Simulation summary

Compound  Space group  Functional  Remark  Longitudinal wave speed c_L in a polycrystal [km s⁻¹]  Isotropic aggregate V_S [km s⁻¹]  Debye temperature Θ_D from the average sound velocity [K]  experiment
Mn1 Pd7  No. 225  GGA-PBEsol  not the ground state  4.897  2.326  319.6  -
As3 Ga4 In1 N1 Sb1  No. 8  PET-OMAD-S (machine-learned potential)  -  4.510  2.501  296.1  -
LiYPtPb  F-43m  PET-OMat-S+D3(BJ) (machine-learned potential)  -  3.790  2.102  260.8  -
P1 V3  No. 223  HISS  -  8.364  4.787  694.5  -
Ba3 N1 Pt1  No. 221  PET-OMAD-S (machine-learned potential)  -  2.916  1.512  161.9  -
Li1 Os1 Pb1 Ta1  No. 216  PET-OMat-S+D3(BJ) (machine-learned potential)  -  4.278  2.202  289.8  -
Sr3AgPd2Zn3Ga3  Cm  GGA-PBEsol  doubtful: it relaxed to a cell whose proportions differ from the given one's by over 8%  3.621  1.740  206.2  -
Ba6 Ge3 Pb1 Sn2  No. 5  GGA-PBEsol  -  3.056  1.711  172.9  -
Al2 Ga1 In2 Sb5  No. 44  LDA  -  4.127  2.319  246.5  -
Al3 Cu1 Ir1 Mo1  No. 10  GGA-PBEsol  -  5.215  2.617  340.6  -
Br2 I4 In1 Na1 Sr2  No. 1  GGA-PBEsol  -  2.379  1.057  103.2  -
Ir1 Mo7  No. 200  GGA-PBEsol  -  6.261  3.289  441.2  -
Cu1 Nb2 Si2  No. 71  GGA-PBEsol  -  6.980  3.938  537.0  -
MgCd2HgSeTe3  Cm  GGA-PBEsol  -  3.176  1.491  156.6  -
NbTiMo4  Cmmm  GGA-PBEsol  -  6.288  3.330  443.1  -
Cs2Rb2BeAsP  R3m  GGA-PBEsol  -  2.628  1.343  132.9  -
Ga1 In2 Si3 Sr6  No. 5  GGA-PBEsol  -  4.216  2.543  269.1  -
Cs1 H4 Rb3 Se4  No. 1  r²SCAN  -  2.343  1.202  128.0  -
NaCl-type indium monophosphide  -  r²SCAN  -  4.997  2.808  338.3  InP (F-43m): longitudinal speed of sound = 5.13 km/s, Debye temperature = 321 K; InP (zincblende, F-43m): transverse speed of sound = 3.103 km/s (300 K, one of two shear modes)
Al6AsSb5  Pmm2  GGA-PBEsol  -  4.812  2.697  294.2  -
Co7 Rh1  No. 225  PET-OMat-S (machine-learned potential)  -  5.496  3.082  453.5  -
Ag1 Al6 In2 Zn1  No. 38  r²SCAN  -  4.634  2.423  300.2  -
barium aluminum niobate  No. 225  SevenNet-0 (machine-learned potential)  -  6.490  3.605  506.1  -
Fe2 Pd1  No. 65  GGA-PBEsol  -  5.242  2.360  340.2  -
Al4 Co5 Mo2 Ni1  No. 139  GGA-PBEsol  -  6.910  3.829  559.1  -
RuZn6  Fm-3m  PET-MAD-S 1.6 (machine-learned potential)  -  5.046  2.956  396.7  -
Ba1 In1 Sr1  No. 216  PET-MAD-S 1.6 (machine-learned potential)  -  2.750  1.616  145.8  -
P3 Pd1 Si2  No. 44  GGA-PBEsol  -  6.721  3.578  453.1  -
In1 Pd1 Sr1 Zn2  No. 44  GGA-PBEsol  -  3.591  1.696  205.2  -
Ti6LiZn2Sn3  C2/m  r²SCAN  -  5.461  3.099  397.7  -
In2Al3GaAs4Sb2  Cm  MACE-MPA-0 (machine-learned potential)  -  4.282  2.267  250.3  -
LuSc3N4  P-43m  PET-MAD-S 1.6+D3(BJ) (machine-learned potential)  -  6.149  2.912  397.9  -